Simulation summary

At the HLE17 level, cyclohexasulfur (sulphur) (at 1 GPa) shows an orientationally averaged effective hole mass (harmonic average) of 3.173 m_e. At the vdW-DF3-opt2 level, In3Al2P3As2 (space group Cm) shows an orientationally averaged effective hole mass (harmonic average) of 0.180 m_e. At the TASK level, silicon diselenide (space group P-3m1) (+1.5% biaxial strain in the (0001) plane) shows an orientationally averaged effective hole mass (harmonic average) of 0.425 m_e. According to vdW-DF-C09, Li7TaO6 (space group R3) (+4.5% shear strain between [11-20] and [1-100]) has an orientationally averaged effective hole mass (harmonic average) of 1.176 m_e, a strain energy per atom of 2.845 meV atom⁻¹ and a tangential stress of 2.160 GPa. At the r²SCAN level, Ga3Al2As5 (space group I-4m2) (-1.5% uniaxial strain along [100]) shows an orientationally averaged effective hole mass (harmonic average) of 0.193 m_e, a strain energy per atom of 2.039 meV atom⁻¹ and a uniaxial stress σ (positive in tension) of -1.880 GPa. At the TM level, BeCdSiO4 (space group I-4) shows an orientationally averaged effective hole mass (harmonic average) of 1.865 m_e. According to r²SCAN, PbCdS2 (space group P3m1) (at 0.5 GPa) (remark: doubtful) has an orientationally averaged effective hole mass (harmonic average) of 0.698 m_e. At the r2SCAN+D3(BJ)-ATM level, C3H6Cl6Si3 (space group P-1) shows an orientationally averaged effective hole mass (harmonic average) of 2.923 m_e. According to GGA-PBEsol, strontium titanium oxide (space group Imma) has an orientationally averaged effective hole mass (harmonic average) of 1.471 m_e. At the r²SCAN level, Y2SeH4 (space group R-3m) shows an orientationally averaged effective hole mass (harmonic average) of 0.150 m_e. According to r²SCAN, Sc2LiAgS4 (space group Ima2) (on the lattice of Sc2LiAgSe4) has an orientationally averaged effective hole mass (harmonic average) of 0.805 m_e. According to r2SCAN+D3(BJ), La3TiO4Cl5 (space group Pnma) has an orientationally averaged effective hole mass (harmonic average) of 0.919 m_e. At the mTASK level, AgCd2AlS4 (space group Ama2) shows an orientationally averaged effective hole mass (harmonic average) of 0.846 m_e. According to HSE, Ni2ZrSnO6 (space group R3) (spins ferromagnetic) (remark: doubtful) has an orientationally averaged effective hole mass (harmonic average) of 1.770 m_e. At the LDA level, In3Al3As4P2 (space group Cm) shows an orientationally averaged effective hole mass (harmonic average) of 0.174 m_e. At the LDA level, B6NP5 (space group Pmm2) shows an orientationally averaged effective hole mass (harmonic average) of 0.297 m_e. At the HSE06+D3(BJ) level, C22H8NiO6S12 (space group P21/c) (at 1.5 GPa) (remark: doubtful: the result may have an error that comes from the set-up or the analysis) shows an orientationally averaged effective hole mass (harmonic average) of 1.601 m_e. At the r²SCAN level, Ba2YInAg2S2Se4 (space group C2/m) shows an orientationally averaged effective hole mass (harmonic average) of 0.529 m_e. At the LDA level, alpha-cristobalite SiO2 (space group P41212) shows an orientationally averaged effective hole mass (harmonic average) of 1.786 m_e. At the r²SCAN level, Y3TaO7 (space group Cmcm) (-3% biaxial strain in the (010) plane) shows an orientationally averaged effective hole mass (harmonic average) of 1.800 m_e, a strain energy per atom of 27.03 meV atom⁻¹ and an average in-plane stress (tensile positive) of -11.05 GPa. According to TASK, TiSnPtS6 (space group R3) (+2% biaxial strain in the (0001) plane) has an orientationally averaged effective hole mass (harmonic average) of 1.131 m_e. At the r²SCAN level, Cd2MgSe2Te (space group P3m1) shows an orientationally averaged effective hole mass (harmonic average) of 0.366 m_e and a median energy of optical transitions of 5.378 eV. According to GGA-PBEsol, Ag2MgSiO4 (space group I-4) (at 8 GPa) has an orientationally averaged effective hole mass (harmonic average) of 2.260 m_e. According to r2SCAN+D3(BJ), C18H16Cl2N4Pd (space group P-1) (at 2 GPa) (remark: doubtful) has an orientationally averaged effective hole mass (harmonic average) of 4.350 m_e. According to r2SCAN+D3(BJ), Cs2GeCl3Br (space group I4mm) (on the lattice of Cs2SnCl3Br) has an orientationally averaged effective hole mass (harmonic average) of 0.367 m_e. At the r²SCAN level, potassium niobium oxide (space group Pm-3m) (at 8 GPa) (remark: doubtful) shows an orientationally averaged effective hole mass (harmonic average) of 1.426 m_e. According to GGA-PBEsol, RbKAgP (space group P21/m) (remark: doubtful) has an orientationally averaged effective hole mass (harmonic average) of 1.953 m_e. According to GGA-PBEsol, MgZnS2 (space group P3m1) has an orientationally averaged effective hole mass (harmonic average) of 0.513 m_e. According to r2SCAN+rVV10, GeSn4S7Se3 (space group P3m1) has an orientationally averaged effective hole mass (harmonic average) of 0.572 m_e. According to r2SCAN+D3(BJ), C6H6O4 (space group P21) (at 1 GPa) (remark: doubtful) has an orientationally averaged effective hole mass (harmonic average) of 3.090 m_e. At the r²SCAN level, KHg2Cl5 (space group Immm) (remark: doubtful) shows an orientationally averaged effective hole mass (harmonic average) of 2.624 m_e. According to r²SCAN, Sr2Ca2AsBiO (space group I4mm) (-3% biaxial strain in the (110) plane) (remark: doubtful) has an orientationally averaged effective hole mass (harmonic average) of 0.356 m_e.